Computed values

Cd<sub>2</sub>MgSe<sub>2</sub>Te in Imm2; HSE06; calculated band gap 1.79 eV
Pt2Mo-type VNi<sub>2</sub>; HSE06; calculated band gap 0.00 eV
W6SnPb in F4132, 2 + 2 superlattice; PBEsol; calculated band gap 0.00 eV
Co<sub>3</sub>Cu in Imm2; PBEsol; calculated band gap 0.00 eV
TiBrClI<sub>2</sub> in Cmmm, SL with (m, n) = (2, 2); HSE06+D3; calculated band gap 1.38 eV
HfTiInAl in P4mm; r2SCAN+SOC; calculated band gap 0.00 eV
LiPdAu in P-4m2, SL with (m, n) = (2, 2); LDA; calculated band gap 0.00 eV
Mg<sub>2</sub>Ag<sub>2</sub>AsP in P4mm, SL with (m, n) = (3, 3); HSE06; calculated band gap 0.00 eV
LaBrClI in P-1, SL with (m, n) = (2, 2); revTPSS; calculated band gap 2.87 eV
MgSiAsP in I212121, 1 + 1 superlattice; HSE06; calculated band gap 1.91 eV
GeSeS in Pc, 1 + 1 superlattice; rev-vdW-DF2; calculated band gap 1.21 eV
Pb<sub>2</sub>H<sub>2</sub>O<sub>2</sub>ClBr in P3m1; DD-RSH-CAM; calculated band gap 4.87 eV
SnAsSe<sub>3</sub>, two-dimensional (2D) nanosheet, parallel-stacked bilayer with Se directly above non-interfacial Se; HSE06+D3(BJ); calculated band gap 0.00 eV
MgZrCo<sub>2</sub>Ni<sub>2</sub> in Imm2, SL with (m, n) = (1, 1); r2SCAN; calculated band gap 0.00 eV
SnPbMg<sub>2</sub>Se<sub>2</sub>Te<sub>2</sub> in P3m1, SL with (m, n) = (1, 1); GLLB-SC; calculated band gap 1.89 eV
CsPbAs in R3m; LAK; calculated band gap 0.68 eV
Zn<sub>2</sub>C in Fm-3m; mBJ; calculated band gap 0.46 eV
LaAuInGa<sub>2</sub> in Imm2; HISS; calculated band gap 0.00 eV
BaCuSb in P6<sub>3</sub>/mmc; PBEsol; calculated band gap 0.00 eV
Sn2Zn2TeSSe2 in P3m1, 1 + 1 superlattice; HSE06; calculated band gap 0.36 eV
KAgBr<sub>2</sub> in P4/mmm, SL with (m, n) = (1, 1); HSE06@PBE; calculated band gap 2.32 eV
BaLiAgGa in P21/m, 2 + 2 superlattice; mBEEF; calculated band gap 0.00 eV
BaSr3In4P4 in I4mm; HSE06; calculated band gap 0.00 eV
bismuth oxide in P-3m1; MS2; calculated band gap 1.07 eV; vs experiment: Bi2O3 (α): band gap 2.85 eV (indirect)